First-principles data

crystal & space group & system & method & remark & result \\
\hline
bare, unpassivated ($\bar{1}$11) surface of the monoclinic polymorph of HfO$_{2}$ & - & O atom (bonded to C; 5.3 Å above the adsorbate-free surface's top heavy atom) of intact adsorbed Mo(CO)6, adsorption density 0.76 nm⁻² & HSE06 ΔSCF on r²SCAN+rVV10 geometries & not checked against measurements & core-level O 1s binding-energy shift (relative to O bonded to C in gaseous hexacarbonylmolybdenum) -1.87 eV \\
isolated neutral Zn–Cs atom pair & - & lowest electronic state found, relative to the separated-atom limit & scalar-relativistic LDA & not checked against measurements & pair interaction energy at an interatomic distance of 3.5 Å -0.157 eV; pair interaction energy at an interatomic distance of 3.75 Å -0.190 eV \\
amorphous SiO$_{2}$ after drying, with 1.4 free OH/nm² and exposed, strained Si centers & - & surface Si atom (bonded to 3 O, and to N of the adsorbate; 1.4 Å below the adsorbate-free surface's top heavy atom) beside reacted SiH2(NEt2)2 (split into C4H12NSi (on O) and C4H10N (on Si)), adsorption density 0.69 nm⁻² & r²SCAN ΔSCF on r²SCAN+rVV10 geometries & its lab check passed, but had no case like this; one small patch, and a learned potential made the glass; the surface is metastable, as it has a lower form; other products may be lower & Si 2p3/2 BE (vs. E$_{vac}$ of the adsorbate-free surface, one-point calibration to experiment) 108.11 eV; Si 2p3/2 BE shift from the substrate signal -0.71 eV; Si 2p3/2 CLS in the initial-state approximation, relative to the substrate peak -0.52 eV; final-state contribution to the Si 2p3/2 core-level shift relative to the substrate peak -0.19 eV \\
a-InGaZnO (In:Ga:Zn = 1:1:4) & - & Ga atom (bonded to 4 O; 3.73 Å from the defect) at an O vacancy holding one H (charge -1; as H on metal; the missing O was bonded to 1 In and 2 Zn; nearest metals Zn at 1.9 Å, Zn at 1.9 Å, In at 2.5 Å, Zn at 3.0 Å and Ga at 3.1 Å) & DFT (r2SCAN) & not checked against measurements; a learned potential made the glass; metals trap two of the electrons, and in HSE06 such forms are almost never as stable as charge +1; includes a lasting rearrangement of the glass; without the cell's charged background, about 0.2 eV higher per unit of positive charge; with the core hole its sign may differ & initial-state Ga 1s binding energy relative to the average for gallium in the defect-free film -0.09 eV; ΔE$_{B}$(Ga 1s, initial state) with respect to the same site in the defect-free cell -0.22 eV \\
Ge–Si bond cleavage in Ge(SiH$_{3}$)(OH)$_{2}$-SiH$_{3}$ (a cluster model of SiGe) by HF in aqueous solution & - & 3 extra explicit H2O, [etchant] = 1 M, associative pathway & PBE0-D3(BJ)/SMD//B3LYP-D4 & this method missed its lab check; ωB97M-V's barriers for Ge and SiGe are far above those from measured etch rates & free energy of activation ΔG$_{act}$ (25 °C, max. rise from reactants or any prior minimum) 145.5 kJ mol⁻¹; log10 of the pseudo-first-order Eyring rate constant per bond in s⁻¹ at 25 °C and 1 mol/L etchant -12.7 \\
a 5-atom Ir cluster on Si(111), with one CH3 on each top Si atom & - & lowest form found, unreacted with the surface & DFT (PBEsol) & the same calculation in r2SCAN+rVV10 missed its lab check; rests on an intact structure that is metastable against reacting with the surface & excess energy per atom relative to the bulk metal 3.65 eV; E$_{b}$/n relative to isolated gas-phase atoms (positive = bound) 4.72 eV; fragmentation energy into adsorbed clusters of 3 and 2 atoms 5.64 eV \\
oxidative attack of H$_{2}$O$_{2}$ on the Si–Ge bond of the SiH$_{2}$F–GeH$_{3}$ cluster model of SiGe in water & - & with 3 extra water molecules treated explicitly, 1 mol L⁻¹ etchant, oxidation via a multistep mechanism & LC-ωPBE-D3(BJ)/SMD//B3LYP-D4 & this method missed its lab check; ωB97M-V's barriers for Ge and SiGe are far above those from measured etch rates & free energy of activation ΔG$_{act}$ (25 °C, max. rise from reactants or any prior minimum) 102.7 kJ mol⁻¹; log10 of the pseudo-first-order Eyring rate constant per bond in s⁻¹ at 25 °C and 1 mol/L etchant -5.2 \\
a-InGaZnO (In:Ga:Zn = 1:2:1) & - & O atom (bonded to 1 In and 3 Ga; 3.13 Å from the defect) at an O vacancy holding one H (charge -1; as H on metal; the missing O was bonded to 1 In and 2 Ga; nearest metals In at 1.6 Å, Ga at 1.7 Å, Ga at 2.0 Å, Zn at 3.4 Å and In at 3.8 Å) & DFT (r2SCAN) & not checked against measurements; a learned potential made the glass; metals trap two of the electrons, and in HSE06 such forms are almost never as stable as charge +1; without the cell's charged background, about 0.2 eV higher per unit of positive charge; with the core hole its sign may differ & initial-state O 1s binding energy relative to the average for oxygen in the defect-free film 0.05 eV; ΔE$_{B}$(O 1s, initial state) with respect to the same site in the defect-free cell 0.11 eV \\
clean Ir(111) surface & - & surface Ir atom (bonded to 9 Ir, and to Br of the adsorbate; level with the adsorbate-free surface's top heavy atom; one of 3 alike) beside adsorbed atomic Br, adsorption density 0.98 nm⁻² & r²SCAN+rVV10 & - & d$_{min}$(Ir–Ir) 2.63 angstrom; d$_{max}$(Ir–Ir) 2.81 angstrom; d(Ir–Br_ads) 2.59 angstrom \\
IGZO & P2/m & pair made of antisite Ga on the Zn sublattice and an O vacancy ($\mathrm{Ga_{Zn}}$–$\mathrm{V_{O}}$), cation-ordered model, O sublattice site surrounded by 2 Ga + 2 Zn at 1.99 Å on average, spin moment 1 μB at charge +2 and 0 μB at charge +1, higher-energy local minimum at charge +2 & DFT (r2SCAN) & one charge is never the lowest (negative U); the pair isn't bound at some charges; such energies were too low in their lab check & E$_{em}$ for electron capture at q = +2 (vertical, if radiative) 0.10 eV; vertical valence-band-to-defect transition energy, initial charge +2 1.69 eV \\
Ag at the Σ3 (111)[1-10] symmetric tilt grain boundary (coherent twin) in fcc Cu & - & 1.51 solute atoms per nm² & RPBE & the same calculation in r2SCAN missed its lab check; the solute's site lies off the boundary plane & strongest-binding-site segregation energy, relative to the most stable site in bulk Cu (negative if bound) 0.00 eV \\
CH$_{3}$CHC(O)CHCCHC* + O* → CH$_{2}$CHC(O)CHCCHC* + OH* step on the (0001) surface of Ru & - & - & r²SCAN+rVV10//rev-vdW-DF2 & not checked against measurements & ΔE of reaction with adsorbates at infinite separation 0.17 eV \\
surface reaction AlH3Cl* + RuCl3* ⟶ RuHCl3* + AlH2Cl* on the Al-terminated RuAl(100) slab & - & - & r²SCAN+rVV10//rev-vdW-DF2 & this method puts whole depositions too far uphill; a bond is so stretched that an adsorbate may be little more than its pieces & ΔE of reaction with adsorbates at infinite separation -0.44 eV \\
CF$_{2}$O on Rh(111) & - & - & detailed balance with unit sticking on r²SCAN+rVV10//rev-vdW-DF2 & the same calculation in rev-vdW-DF2 missed its lab check on binding energies; the slab's lower magnetic state isn't used & log10 of the thermal desorption rate constant k$_{des}$ in s⁻¹ at 200 °C 8.1; log10 of the thermal desorption rate constant k$_{des}$ in s⁻¹ at 300 °C 9.7; log10 of the thermal desorption rate constant k$_{des}$ in s⁻¹ at 400 °C 10.7 \\
gaseous CH2I2 & - & name: diiodomethane & ωB97X-D3(BJ) & - & stockholder (Hirshfeld) charge on C -0.12 e; Hirshfeld net atomic charge on each hydrogen 0.06 e; Hirshfeld net atomic charge on each iodine 0.00 e \\
clean (100)-oriented TiN surface & - & MoOCl4 adsorbed on a full inhibitor layer of aniline (bound by aniline → C6H6N* + ½ H2; 4.5 per nm²), in-plane cell area 1.78 nm² & r²SCAN+rVV10 & not checked against measurements; its electronic state is in doubt; the adsorbed precursor is ionized, so this holds only at about one per cell & molecular adsorption energy (negative if bound) -1.44 eV \\
gas-phase dissociative electron attachment e⁻ + MoCpCl2 → MoCl2 + Cp⁻ & - & - & r²SCAN-D4//ωB97X-D3(BJ) & not checked against measurements & E$_{th}$ (thermochemical, 0 K) 1.98 eV \\
gas-phase reaction TaF5 + SiH4 → TaHF4 + SiH3F & - & - & r²SCAN-D4//PBE0-D3(BJ) & not checked against measurements & reaction enthalpy at 298 K 58.7 kJ mol⁻¹ \\
gaseous GeMe3(OMe) & - & - & PBE0-D3(BJ) & - & shortest Ge–C bond distance between the central atom and a ligand 1.935 angstrom; longest Ge-C bond length, centre to ligand 1.947 angstrom; central-atom-to-ligand Ge-O distance 1.792 angstrom; intrinsic atomic orbital charge on the central Ge 1.22 e; QTAIM charge on the central Ge 1.82 e \\
MgO(100) (clean surface) & - & C atom (bonded to 3 H and Al; one of 2 alike) of intact adsorbed AlMe2Cl, adsorption density 0.71 nm⁻² & HSE06 ΔSCF on r²SCAN+rVV10 geometries & not checked against measurements & C 1s core-electron binding energy shift (ΔCEBE) relative to C attached to 3 H and Al in an isolated (CH3)2AlCl molecule -2.08 eV \\
hydroxylated w-ZnO(0001) with a bridging OH coverage of 5.6 nm⁻² & - & surface O atom (bonded to H and 3 Zn; level with the adsorbate-free surface's top heavy atom) beside the adsorbed product of the step OH* + aniline → NHPh* + H2O, adsorption density 0.92 nm⁻² & PBEsol ΔSCF on r²SCAN+rVV10 geometries & the slab has an unscreened polarization field; the slab's own field lowers the top's lines by roughly 0.2 eV against the substrate's; the product may have lower forms & O 1s BE (vs. E$_{vac}$ of the adsorbate-free surface, one-point calibration to experiment) 534.36 eV; O 1s BE shift from the substrate signal 0.83 eV \\
amorphous Al2O3 with 7.2 OH per nm² & - & reaction O-[C4H12NSi]* + MoO2Br2 → O-MoOBr2(O[C4H12NSi])* at a full inhibitor layer of bis(dimethylamino)dimethylsilane (bound by SiMe2(NMe2)2 + H* → SiC4H12N* + C2H7N; 1.8 per nm²), less one molecule per cell,, 1.11 nm² cell, gas at 10 Pa & transition-state theory on optB88-vdW//r²SCAN+rVV10 & not checked against measurements; an unconfirmed saddle; one patch of a glass that a learned potential made; other bonds change too; the slab has a lower form; with estimated vibrations & base-10 logarithm of the unimolecular rate constant from the adsorbed state in s⁻¹ at 400 °C 2.6 \\
wurtzite GaN with Er on 4.17% of the cation sites & - & stress-free, one quasi-random Ga46Er2N48 cell, uniform polarization reversal through the layered hexagonal structure & DFT (PBEsol) & the same calculation in r2SCAN+rVV10 missed its lab check; real films switch at far lower fields & intrinsic coercive field for forward switching, from the steepest slope of the energy path 37.3 MV/cm; intrinsic coercive field from the maximum slope of the switching path, backward 37.4 MV/cm \\
second intermediate in the aqueous cleavage of the Si-O bond of SiH-O at a corner of the cage Si4O6, whose other corners bear H (a cluster model of hydrogen silsesquioxane) by OH⁻ & - & 3 further explicit waters, etchant at 1 mol/L, associative path; at this point: adduct & ωB97M-V/SMD//B3LYP-D4 & - & Wiberg bond index of the Si–O bond to the leaving group 0.46; IAO charge on the central Si atom 1.58 e; leaving O atom charge (IAO) -1.03 e \\